Computed values

When MgNb$_2$O$_6$ (P2$_1$/c) is calculated with r2SCAN meta-GGA, the NN Nb–O separation is 1.87 angstrom and the NN Mg–O separation is 1.99 angstrom. When Pt$_4$Sc$_3$Y$_2$ (P2$_1$/c) is calculated with r2SCAN meta-GGA, the formation enthalpy is -1.26 eV/atom. We ran r2SCAN+U on CoO$_6$SeSr (C2) and found that its Curie–Weiss temperature is 3.2 K. We ran HSE06 hybrid DFT on Bi$_2$MgO$_6$Pt (P2$_1$/c) and found that its theoretical E$_g$ (direct) is 2.90 eV, its theoretical SOC-corrected band gap is 2.60 eV and its theoretical min. direct gap (incl. SOC) is 2.74 eV.